Calculated properties

transition-state theory with Eckart tunneling on PBE0-D3(BJ)//ωB97X-D3(BJ) predicts that the gas-phase oxidative addition WCp2 + CH4 → WH(CH3)Cp2 (remark: the same calculation in ωB97M-V missed its lab check on rates; needs a change of spin, so may be far slower; may be far slower at low pressure; a path in another spin may be far faster; strong spin-orbit coupling is left out) has a log10 of the HPL rate coefficient (cm³ molecule⁻¹ s⁻¹) on the triplet PES at 100 °C of -35.6, a log10 of the HPL rate coefficient (cm³ molecule⁻¹ s⁻¹) on the triplet PES at 200 °C of -30.7, a log10 of the HPL rate coefficient (cm³ molecule⁻¹ s⁻¹) on the triplet PES at 300 °C of -27.5 and a log10 of the HPL rate coefficient (cm³ molecule⁻¹ s⁻¹) on the triplet PES at 400 °C of -25.1.
transition-state theory with Eckart tunneling on PW6B95-D3(BJ)//ωB97X-D3(BJ) gives the formation of NbBr₄ and HBr from NbBr₅ and a free H atom via gas-phase abstraction (remark: not checked against measurements) a common logarithm of the high-pressure limiting rate coefficient in cm³ molecule⁻¹ s⁻¹ at 100 °C of -10.0, a common logarithm of the high-pressure limiting rate coefficient in cm³ molecule⁻¹ s⁻¹ at 200 °C of -9.9, a common logarithm of the high-pressure limiting rate coefficient in cm³ molecule⁻¹ s⁻¹ at 300 °C of -9.9 and a common logarithm of the high-pressure limiting rate coefficient in cm³ molecule⁻¹ s⁻¹ at 400 °C of -9.8.
transition-state theory with Eckart tunneling on CCSD(T)//ωB97X-D3(BJ) gives the gas-phase proton-transfer reaction SiF₄ + N₂H₄ → SiF₃NHNH₂ + HF (remark: the same calculation in ωB97M-V missed its lab check on rates) a common logarithm of the high-pressure limiting rate coefficient in cm³ molecule⁻¹ s⁻¹ at 100 °C of -30.0, a common logarithm of the high-pressure limiting rate coefficient in cm³ molecule⁻¹ s⁻¹ at 200 °C of -26.5, a common logarithm of the high-pressure limiting rate coefficient in cm³ molecule⁻¹ s⁻¹ at 300 °C of -24.2 and a common logarithm of the high-pressure limiting rate coefficient in cm³ molecule⁻¹ s⁻¹ at 400 °C of -22.6.
transition-state theory with Eckart tunneling on r²SCAN-D4//ωB97X-D3(BJ) predicts that gas-phase ligand exchange between MoOCl₄ and SiH(CH₃)₃ to form MoH(O)Cl₃ and SiCl(CH₃)₃ (remark: not checked against measurements) has a common logarithm of the high-pressure limiting rate coefficient in cm³ molecule⁻¹ s⁻¹ at 100 °C of -22.4, a common logarithm of the high-pressure limiting rate coefficient in cm³ molecule⁻¹ s⁻¹ at 200 °C of -20.8, a common logarithm of the high-pressure limiting rate coefficient in cm³ molecule⁻¹ s⁻¹ at 300 °C of -19.8 and a common logarithm of the high-pressure limiting rate coefficient in cm³ molecule⁻¹ s⁻¹ at 400 °C of -19.0.
transition-state theory with Eckart tunneling on PW6B95-D3(BJ)//ωB97X-D3(BJ) predicts that the abstraction reaction MoBr₄ + CH₃ → MoBr₃ + CH₃Br in the gas phase (remark: not checked against measurements) has a common logarithm of the high-pressure limiting rate coefficient in cm³ molecule⁻¹ s⁻¹ at 100 °C of -14.1, a common logarithm of the high-pressure limiting rate coefficient in cm³ molecule⁻¹ s⁻¹ at 200 °C of -13.6, a common logarithm of the high-pressure limiting rate coefficient in cm³ molecule⁻¹ s⁻¹ at 300 °C of -13.3 and a common logarithm of the high-pressure limiting rate coefficient in cm³ molecule⁻¹ s⁻¹ at 400 °C of -13.1.
transition-state theory with Eckart tunneling on PW6B95-D3(BJ)//ωB97X-D3(BJ) predicts that the gas-phase reaction HF + cyclo[OSiH2OSiH2OSiH2] → HOSiH2OSiH2OSiH2F (second reactant: a molecular model of a siloxane ring of three Si; surface modeled: silica) (remark: not checked against measurements) has a common logarithm of the high-pressure limiting rate coefficient in cm³ molecule⁻¹ s⁻¹ at 100 °C of -21.8, a common logarithm of the high-pressure limiting rate coefficient in cm³ molecule⁻¹ s⁻¹ at 200 °C of -19.8, a common logarithm of the high-pressure limiting rate coefficient in cm³ molecule⁻¹ s⁻¹ at 300 °C of -18.4 and a common logarithm of the high-pressure limiting rate coefficient in cm³ molecule⁻¹ s⁻¹ at 400 °C of -17.5.
transition-state theory with Eckart tunneling on ωB97M-V//ωB97X-D3(BJ) predicts that the gas-phase reaction Al(CH3)3 + cyclo[NHSiH2NHSiH2] → Al(cyclo[NSiH2NHSiH2])(CH3)2 + CH4 (second reactant: a molecular model of a silazane ring of two Si; surface modeled: silicon nitride) (remark: not checked against measurements; a structure keeps a stray imaginary mode) has a common logarithm of the high-pressure limiting rate coefficient in cm³ molecule⁻¹ s⁻¹ at 100 °C of -16.1, a common logarithm of the high-pressure limiting rate coefficient in cm³ molecule⁻¹ s⁻¹ at 200 °C of -15.8, a common logarithm of the high-pressure limiting rate coefficient in cm³ molecule⁻¹ s⁻¹ at 300 °C of -15.6 and a common logarithm of the high-pressure limiting rate coefficient in cm³ molecule⁻¹ s⁻¹ at 400 °C of -15.5.
transition-state theory with Eckart tunneling on PBE0-D3(BJ)//ωB97X-D3(BJ) gives the gas-phase oxidative addition Co(CO)2(NO) + NH3 → CoH(NH2)(CO)2(NO) (remark: the same calculation in ωB97M-V missed its lab check on rates; spin-contaminated; may be far slower at low pressure) a common logarithm of the high-pressure limiting rate coefficient in cm³ molecule⁻¹ s⁻¹ at 100 °C of -33.2, a common logarithm of the high-pressure limiting rate coefficient in cm³ molecule⁻¹ s⁻¹ at 200 °C of -29.0, a common logarithm of the high-pressure limiting rate coefficient in cm³ molecule⁻¹ s⁻¹ at 300 °C of -26.2 and a common logarithm of the high-pressure limiting rate coefficient in cm³ molecule⁻¹ s⁻¹ at 400 °C of -24.2.